DFT results

We ran hybrid DFT (HSE06) on EuGd2Se4 (I-42d) and found that its calculated band-gap energy is 1.83 eV.
When InAl2P3 (Cc) is calculated with hybrid DFT (HSE06), the calculated band-gap energy is 2.32 eV.